r2SCAN+rVV10 predicts that CrCo3 (P4/mmm) has an electronic DOS in a window of about ±0.4 eV centered on the Fermi energy of 0.910 states/eV per atom, a DOS spin polarization near E<sub>F</sub> of -25.82 % and a maximum local spin moment of 1.926 μ_B.
DD-r2SCANH gives substitutional iodine on the bromine site (IBr) (site 2 of 2) in ditellurium bromide (Pnma, No. 62) (substitution level 1/16) a calculated maximum bandgap in the neighbourhood of the Fermi energy of 0.843 eV and a calculated E<sub>gap</sub> (HOMO-LUMO) of 0.843 eV. Experiment gives undoped Te2Br (phase not stated) a band gap of 0.6 eV (single crystal, electrical conductivity vs temperature).